DFT results

- YCo$_{3}$ (R$\bar{3}$m, #166), H$_\text{i}$: GGA-PBE interstitial hydrogen binding energy 0.18 eV, excess volume of the cell with one added H atom over the pristine cell 2.0 Å3, net spin moment change of the simulation cell after inserting one hydrogen atom -0.35 μB
- TbNi₂B₂C (I4/mmm), H interstitial defect: r²SCAN (remark: 4f moments left out) interstitial hydrogen binding energy -0.64 eV, excess volume of the cell with one added H atom over the pristine cell 3.7 Å3, net spin moment change of the simulation cell after inserting one hydrogen atom 0.00 μB
- Dy$_{2}$Ru$_{3}$Ge$_{5}$ (P4/mnc, #128), H$_\text{i}$: r²SCAN (remark: 4f moments left out) interstitial hydrogen binding energy -0.20 eV, excess volume of the cell with one added H atom over the pristine cell 4.3 Å3, net spin moment change of the simulation cell after inserting one hydrogen atom 0.00 μB
- Sr$_{3}$Y$_{2}$Pd$_{5}$ (P4/mmm, #123), H$_\text{i}$: r²SCAN interstitial hydrogen binding energy 0.59 eV, excess volume of the cell with one added H atom over the pristine cell 1.4 Å3, net spin moment change of the simulation cell after inserting one hydrogen atom 0.00 μB
- TbNi₂B₆ (Cmmm), H interstitial defect: GGA-PBEsol (remark: 4f moments left out) interstitial hydrogen binding energy -0.70 eV, excess volume of the cell with one added H atom over the pristine cell 2.0 Å3, net spin moment change of the simulation cell after inserting one hydrogen atom 0.00 μB
- CaNi$_{4}$Zn$_{2}$ (P4$_{2}$/mnm, #136), H$_\text{i}$: r²SCAN interstitial hydrogen binding energy 0.51 eV, excess volume of the cell with one added H atom over the pristine cell 1.4 Å3, net spin moment change of the simulation cell after inserting one hydrogen atom 0.00 μB
- BaAcAl$_{4}$ (P6/mmm, #191), H$_\text{i}$: r²SCAN interstitial hydrogen binding energy 0.52 eV, excess volume of the cell with one added H atom over the pristine cell -2.7 Å3, net spin moment change of the simulation cell after inserting one hydrogen atom 0.00 μB
- LaPt$_{3}$ (Pm$\bar{3}$m, #221), H$_\text{i}$: r²SCAN interstitial hydrogen binding energy 0.24 eV, excess volume of the cell with one added H atom over the pristine cell 4.4 Å3, net spin moment change of the simulation cell after inserting one hydrogen atom 0.00 μB
- NbCoGa$_{5}$ (P4/mmm, #123), H$_\text{i}$: BEEF-vdW interstitial hydrogen binding energy -0.54 eV, excess volume of the cell with one added H atom over the pristine cell 12.7 Å3, net spin moment change of the simulation cell after inserting one hydrogen atom 0.00 μB
- YbCu$_{2}$ (P6$_{3}$/mmc, #194), H$_\text{i}$: r²SCAN interstitial hydrogen binding energy 0.08 eV, excess volume of the cell with one added H atom over the pristine cell 4.8 Å3, net spin moment change of the simulation cell after inserting one hydrogen atom 0.00 μB
- ZrAl$_{4}$ (Cmmm, #65), H$_\text{i}$: r²SCAN interstitial hydrogen binding energy -0.48 eV, excess volume of the cell with one added H atom over the pristine cell 14.0 Å3, net spin moment change of the simulation cell after inserting one hydrogen atom 0.00 μB
- BaAcAl$_{6}$ (Pmma, #51), H$_\text{i}$: r²SCAN interstitial hydrogen binding energy 0.54 eV, excess volume of the cell with one added H atom over the pristine cell -0.8 Å3, net spin moment change of the simulation cell after inserting one hydrogen atom 0.00 μB
- ZrPt$_{5}$GaAl (I4mm, #107), H$_\text{i}$: r²SCAN interstitial hydrogen binding energy -1.07 eV, excess volume of the cell with one added H atom over the pristine cell 3.8 Å3, net spin moment change of the simulation cell after inserting one hydrogen atom 0.00 μB
- SrYPd2 (R3), interstitial H: DFT-LDA interstitial hydrogen binding energy 0.82 eV, excess volume of the cell with one added H atom over the pristine cell -5.9 Å3, net spin moment change of the simulation cell after inserting one hydrogen atom 0.00 μB
- RbSrPd$_{4}$ (F$\bar{4}$3m, #216), H$_\text{i}$: DFT-LDA interstitial hydrogen binding energy 0.73 eV, excess volume of the cell with one added H atom over the pristine cell 7.5 Å3, net spin moment change of the simulation cell after inserting one hydrogen atom 0.00 μB
- La2Rh5B4 (Fmmm), interstitial H: r²SCAN interstitial hydrogen binding energy -0.49 eV, excess volume of the cell with one added H atom over the pristine cell 3.3 Å3, net spin moment change of the simulation cell after inserting one hydrogen atom 0.00 μB
- Pd$_{5}$Ga$_{7}$ (R$\bar{3}$m, #166), H$_\text{i}$: r²SCAN interstitial hydrogen binding energy -0.94 eV, excess volume of the cell with one added H atom over the pristine cell 5.3 Å3, net spin moment change of the simulation cell after inserting one hydrogen atom 0.00 μB
- W$_{4}$Re$_{2}$B$_{3}$ (I4/mcm, #140), H$_\text{i}$: r²SCAN interstitial hydrogen binding energy -0.76 eV, excess volume of the cell with one added H atom over the pristine cell 2.3 Å3, net spin moment change of the simulation cell after inserting one hydrogen atom 0.00 μB
- PrZrN$_{2}$ (R$\bar{3}$m, #166), H$_\text{i}$: r²SCAN (remark: 4f moments left out) interstitial hydrogen binding energy -0.62 eV, excess volume of the cell with one added H atom over the pristine cell 3.5 Å3, net spin moment change of the simulation cell after inserting one hydrogen atom 0.00 μB
- ThOsSi$_{3}$ (I4mm, #107), H$_\text{i}$: r²SCAN interstitial hydrogen binding energy -0.60 eV, excess volume of the cell with one added H atom over the pristine cell 3.8 Å3, net spin moment change of the simulation cell after inserting one hydrogen atom 0.00 μB
- C15 LaNi$_{2}$ (Fd$\bar{3}$m, #227), H$_\text{i}$: r²SCAN interstitial hydrogen binding energy 0.22 eV, excess volume of the cell with one added H atom over the pristine cell 4.9 Å3, net spin moment change of the simulation cell after inserting one hydrogen atom 0.00 μB
- Dy$_{5}$Pd$_{2}$Sb (I4/mcm, #140), H$_\text{i}$: r²SCAN (remark: 4f moments left out) interstitial hydrogen binding energy 1.06 eV, excess volume of the cell with one added H atom over the pristine cell 1.0 Å3, net spin moment change of the simulation cell after inserting one hydrogen atom 0.00 μB
- LaAcAl6 (P-6m2), interstitial H: r²SCAN interstitial hydrogen binding energy 0.14 eV, excess volume of the cell with one added H atom over the pristine cell -0.9 Å3, net spin moment change of the simulation cell after inserting one hydrogen atom 0.00 μB
- URh₂Si₂ (I4/mmm), H interstitial defect: r²SCAN interstitial hydrogen binding energy -0.54 eV, excess volume of the cell with one added H atom over the pristine cell 2.1 Å3, net spin moment change of the simulation cell after inserting one hydrogen atom 0.35 μB